Computed values

compound, case, method, "bond length B-H (at the defect, 64-site cell, one k-point) [Å]", net spin moment [μB]
zinc blende GaAs, "B substituting for Ga adjacent to interstitial H, 0 charge state, C_3v configuration", r²SCAN, 1.237, 1